Calculated properties

compound & system & functional & remark & ¹⁷O QCC (C_Q) [MHz] \\
\hline
amorphous InGaZnO4 (cooled at 3 K/ps) & O atom (bonded to 1 In, 1 Ga and 2 Zn at 1.92 to 2.31 Å), defect-free, quenched sample 2 & r²SCAN with semicore states & such values missed their lab check; a learned potential made the glass & 1.76 \\